Crystal & Space group & System & Functional & Remark & Direct multiphonon capture cross-section at 300 K (electron capture at charge +5) [cm²] \\
\hline
wurtzite ZnO & P63mc & As on O's site, net spin 0 μB at charge +5 and 1 μB at charge +4, in a metastable form at charge +5 & DD-r2SCAN + one-dimensional multiphonon theory with HSE06 coupling & it has rearranged away from the named sites; one charge is never the lowest (negative U); the same atoms are lower as another defect; an unsure charge correction; one vibration describes it poorly; from an extrapolated curve; other routes probably dominate; such values missed their lab check badly, and real capture can be far faster & 3.1e-14 \\